r²SCAN run on Au6 In1 Sr12 in #204 finished: modulus of rigidity (G) = 7.9 GPa, elastic modulus (E) = 21.0 GPa, Poisson ratio = 0.34, crystal density = 5.65 g/cc, inverse volume compressibility = 21.5 GPa, universal elastic anisotropy (AU) = 1.0
r²SCAN run on NiIr3Si2 in P-4m2 finished: modulus of rigidity (G) = 80.0 GPa, elastic modulus (E) = 217 GPa, Poisson ratio = 0.35, crystal density = 13.5 g/cc, inverse volume compressibility = 249 GPa, universal elastic anisotropy (AU) = 1.2
r²SCAN run on MgGaSn in I4mm finished: modulus of rigidity (G) = 7.7 GPa, elastic modulus (E) = 22.1 GPa, Poisson ratio = 0.43, crystal density = 5.42 g/cc, inverse volume compressibility = 51.3 GPa, universal elastic anisotropy (AU) = 3.7
r²SCAN run on beta-copper(II) pyrophosphate finished: modulus of rigidity (G) = 49.5 GPa, elastic modulus (E) = 128 GPa, Poisson ratio = 0.29, crystal density = 4.12 g/cc, inverse volume compressibility = 82.6 GPa, universal elastic anisotropy (AU) = 3.9 [expt.: Cu2P2O7 (C2/c): density = 4.15 g/cm³]